| crystal | space group | method | net moment per magnetic atom with spins free to turn [μB] |
|---|---|---|---|
| Cs2Ag3HfF12 | C2 | DFT-r2SCAN | 0.00 |
| Nb$_{2}$V$_{5}$O$_{10}$ | P$\bar{1}$, no. 2 | DFT-r2SCAN | 0.00 |
| KSrMnRuO$_{6}$ | F$\bar{4}$3m, no. 216 | DFT-r2SCAN | 0.04 |
| SrBiMnFeO$_{6}$ | R3, no. 146 | r2SCAN+U | 4.00 |
| Cs$_{5}$Fe$_{3}$O$_{6}$ | P2$_{1}$2$_{1}$2$_{1}$, no. 19 | r2SCAN+U | 1.00 |
| MnCH$_{3}$PO$_{3}$·H$_{2}$O | Pnma, no. 62 | r2SCAN+rVV10 | 0.00 |
| Cs$_{3}$Fe$_{3}$Ru$_{4}$O$_{16}$ | P$\bar{4}$3m, no. 215 | r2SCAN+U | 0.43 |
| Fe5O7 | Cm | r2SCAN+U | 0.80 |
| In$_{2}$Tc$_{2}$O$_{7}$ | Fd$\bar{3}$m, no. 227 | DFT-r2SCAN | 0.00 |
| MnScInAlO$_{6}$ | P3m1, no. 156 | DFT-r2SCAN | 0.00 |
| manganese monoxide | P4$_{2}$/mnm, no. 136 | r2SCAN+U | 0.00 |
| Li$_{5}$Nb$_{6}$O$_{18}$ | P1, no. 1 | DFT-r2SCAN | 1.00 |
| copper(II) diselenite | C2/c, no. 15 | r2SCAN+U+rVV10 | 0.00 |
| Ba₄ScCrRu₂O₁₂ | P4/mmm | DFT-r2SCAN | 1.00 |
| Mg8Fe2O11 | P-1 | DFT-r2SCAN | 0.00 |
| Ba$_{7}$Ir$_{6}$O$_{19}$ | C2/m, no. 12 | DFT-r2SCAN | 0.00 |
| Cu3Nb2O8 | P-1 | r2SCAN+U | 0.00 |
| γ-iron(III) oxide-hydroxide | Cmc2$_{1}$, no. 36 | r2SCAN+U+rVV10 | 0.00 |